Computed values

DFT-LDA gives a freestanding sheet of TiPTe$_3$ (remark: doubtful) a net magnetic moment μ of 0.14 μ_B/atom. r2SCAN meta-GGA gives Pd6GeBi (R-3m) (+1.5% biaxial strain in the (0001) plane) a calculated band gap of 0.00 eV. PET-OMat-S (machine-learned potential) predicts that sodium zinc antimonide (#129) (remark: without LO-TO splitting) has a highest-frequency Γ mode without LO–TO splitting of 171 cm^-1. vdW-DF-C09 gives PdNiTe$_4$ (#10) (+3% equibiaxial strain in (001)) a density of states N(E) averaged over approximately E$_F$ ± 0.2 eV of 0.527 states/eV per atom, a strain-induced change in total energy of 13.91 meV per atom and a mean in-plane stress (negative in compression) of 2.852 GPa. DFT (PBEsol) gives CdCuO$_2$ (#123) a density of states N(E) averaged over approximately E$_F$ ± 0.2 eV of 0.188 states/eV per atom, a mean Fermi speed of 6.247 10⁵ m/s, a G$_{Hill}$ of 44.42 GPa, a polycrystalline Young's modulus (Hill) of 121.5 GPa, an elastic stiffness c11 of 316.3 GPa and an elastic stiffness c12 of 191.2 GPa. optB88-vdW predicts that CuBiTeCl2 (Cmcm) has a wavenumber of the lowest-lying optical phonon at the Brillouin zone centre (negative if imaginary) of -42.26 cm^-1. DFT (PBEsol) predicts that Ge$_5$SSe$_2$Te$_2$ (#8) has a volume per atom of 23.1 Å^3/atom. revPBE+D3(BJ) predicts that Cd4HgZnS6 (Cm) (at 4 GPa) has a volume per atom of 22.8 Å^3/atom. PW91 predicts that ScYGaN$_3$ (#156) (with the lattice vectors of ScInGaN$_3$) has a calculated smallest valence-to-conduction band gap at the same k-point of 1.710 eV. WC gives indium mononitride (#194) (remark: doubtful: it includes the strain energy of another functional's geometry) a relative energy vs. the wurtzite polymorph of 339.1 meV per atom. SevenNet-0 (machine-learned potential) gives PbNi2O3 (Cmmm) (remark: doubtful: it relaxed to a cell whose proportions differ from the given one's by over 8%) a volume per atom of 14.3 Å^3/atom. EAM (force field) gives Ag$_3$Cu$_4$Al$_3$ (#156) (+1.5% equibiaxial strain in (0001)) a strain-induced change in total energy of 3.804 meV per atom and a mean in-plane stress (negative in compression) of 2.614 GPa.